Computed values

| formula | symmetry | system | functional | remark | result |
|---|---|---|---|---|---|
| ε-Ti₂N | - | (001) surface plane, 4.5 Å film | PBE | - | E_vac − EF 3.22 eV |
| Li₅TaO₅ | C2/m | substitutional F on the O site (FO) (site 2 of 3), 10% F | PBE | - | maximum spin magnetic moment on a single atom 0.186 μB |
| Ti₂CN | R3̄m | - | PBE | - | atomic volume 9.9 Å3/atom |
| ordered Zr₀.₂Ti₀.₈N | I4/m | - | PBE | - | density of states N(E) averaged over approximately EF ± 0.2 eV 0.437 states/eV per atom |
| LiZrNbCu | Pmm2 | (010) surface plane, 15.2 Å film | r2SCAN | doubtful: it includes the strain energy of another functional's geometry | surface energy γ 1.43 J m⁻² |
| Tl₂ZnICl₃ | P2₁ | - | AM05 | - | compression modulus 14 GPa |
| LiCrSSe | R3m | (112̄0) surface plane, 7.2 Å film | r2SCAN | - | net magnetic moment μ 0.75 μB per atom |
| ordered Pb₃Sn₀.₅Ge₀.₅I₈ | - | two-dimensional (2D) nanosheet | PBE+D3 | - | calculated band-gap energy 2.10 eV |